## 1T-hafnium diselenide in #164, free-standing 2D crystal, 2 layers thick
HSE06 hybrid DFT results
electron affinity: 4.85 eV

## GeSSe, I substituting for S in a sheet, 1 in 12
r2SCAN meta-GGA results
remark: doubtful: it includes the strain energy of another functional's geometry
substitution energy: -0.30 eV

## MgGeTi2O6 in R3
r2SCAN meta-GGA results
remark: doubtful: it includes the strain energy of another functional's geometry
energy of mixing from GeTiO3 and MgTiO3 in the R-3 structure: 102.5 meV/atom

## tetragonal AlGa2Ta in #119, (100)-oriented surface, 3.8 Å thin film
DFT (PBEsol) results
mean distance to the nearest neighbour: 2.648 Å
distance between the film's outermost nuclei: 2.434 Å
shortest distance between two atoms: 2.635 Å

## monoclinic AlGaN2 in #8, (010)-oriented surface, 6.3 Å thin film
DFT (PBE) results
electron affinity: 3.64 eV

## H2CdO2 in P-3m1, sheet, 3 layers
HSE06@PBE results
calculated smallest direct gap: 3.508 eV

## InAl2N3 in P3m1, neutral N vacancy (site 3 of 6), 48-atom cell
r2SCAN meta-GGA results
mean outward shift of the defect site's first shell of neighbours: 0.022 Å
largest shift of a host atom: 0.472 Å

## LiYHfZr in P3m1, neutral Li interstitial, 36-atom cell
DFT (PBEsol) results
remark: doubtful: the cells may differ in a second way, such as a distortion that only some of them made, so their differences needn't come from the stated change
largest shift of a host atom: 3.179 Å

## cubic PbMg2O4 in #227
PBEsol+D3(BJ) results
mean electron mass: 0.10 m_e

## cubic KI (potassium iodide) in #225, (001)-oriented surface, 17.5 Å thin film
HSE06@PBE results
calculated smallest direct gap: 4.937 eV
measured: bulk KI (rocksalt, Fm-3m): band gap = 6.0 eV

## D022 titanium trialuminide, (100)-oriented surface, 11.5 Å thin film
DFT (PBE) results
mean distance to the nearest neighbour: 2.718 Å
distance between the film's outermost nuclei: 9.716 Å
shortest distance between two atoms: 2.702 Å

## orthorhombic In2B in #58, (001)-oriented surface, 5.7 Å thin film
PET-OMat-S (machine-learned potential) results
surface energy: 0.63 J/m2